We ran DFT (PBEsol) on Nb$_{2}$VCu (space group Ama2) and found that its mean density of states in a window of roughly ±0.2 eV centred on E$_{F}$ is 1.367 states/eV per atom, its near-E$_{F}$ spin polarization is 8.05 % and its max. atomic spin moment m$_{s}$ is 0.407 μB.
When SrGa$_{2}$Si$_{2}$ (space group P$\bar{3}$m1) is calculated with HSEsol+SOC, the mean density of states in a window of roughly ±0.2 eV centred on E$_{F}$ is 0.109 states/eV per atom.
We ran vdW-DF-cx on Mo$_{2}$WB$_{2}$ (space group P4/mbm) and found that its mean density of states in a window of roughly ±0.2 eV centred on E$_{F}$ is 0.476 states/eV per atom.
When MgCu2-type BaPt$_{2}$ is calculated with r2SCAN meta-GGA, the mean density of states in a window of roughly ±0.2 eV centred on E$_{F}$ is 0.506 states/eV per atom, the direction-averaged ω$_{p}$ is 3.374 eV and the ρ$_{0λ}$ averaged over transport directions is 20.57 10⁻¹⁶ Ω m².
When Y$_{2}$HfN$_{3}$ (space group P$\bar{3}$m1) is calculated with WC, the mean density of states in a window of roughly ±0.2 eV centred on E$_{F}$ is 0.183 states/eV per atom.
We ran DFT-LDA on Mo$_{2}$Ru$_{3}$Ni (space group P$\bar{6}$m2) and found that its mean density of states in a window of roughly ±0.2 eV centred on E$_{F}$ is 1.178 states/eV per atom and its max. atomic spin moment m$_{s}$ is 0.000 μB.
When LaAu$_{4}$In$_{2}$ (space group I4/mmm) is calculated with r2SCAN meta-GGA, the mean density of states in a window of roughly ±0.2 eV centred on E$_{F}$ is 0.314 states/eV per atom.
When TiTaGaC (space group P$\bar{3}$m1) is calculated with optB88-vdW (remark: doubtful: the cell isn't fully relaxed), the mean density of states in a window of roughly ±0.2 eV centred on E$_{F}$ is 0.305 states/eV per atom.
We ran r2SCAN+SOC on Pt$_{5}$GaP (space group P4/mmm) and found that its mean density of states in a window of roughly ±0.2 eV centred on E$_{F}$ is 0.155 states/eV per atom.
We ran DFT (PBEsol) on Al2InGa (space group P4/mmm) (remark: doubtful) and found that its mean density of states in a window of roughly ±0.2 eV centred on E$_{F}$ is 0.408 states/eV per atom and its Fermi-surface average of v$_{F}$ is 11.77 10⁵ m/s.
We ran DFT (PBEsol) on ordered Sr$_{0.5}$Ca$_{0.5}$Si$_{2}$ (space group I$\bar{4}$m2) and found that its mean density of states in a window of roughly ±0.2 eV centred on E$_{F}$ is 0.280 states/eV per atom, its direction-averaged ω$_{p}$ is 3.844 eV, its basal-plane Drude plasma energy ħω_p is 4.188 eV, its unscreened plasma frequency along c is 3.042 eV, its ρ$_{0λ}$ averaged over transport directions is 22.70 10⁻¹⁶ Ω m² and its basal-plane ρλ is 19.83 10⁻¹⁶ Ω m².
We ran vdW-DF2 on TiAlTa$_{2}$C$_{4}$ (space group P2/m) and found that its mean density of states in a window of roughly ±0.2 eV centred on E$_{F}$ is 0.232 states/eV per atom.